HfCoSi2 (hafnium cobalt silicide) [Cmcm]; PET-OMat-S (machine-learned potential); volume: 14.5 Å³/atom
MgCd2O3 (magnesium cadmium oxide) [Cmc21], (100) slab, 5.3 Å thin film; PBEsol; surface energy: 0.96 J/m2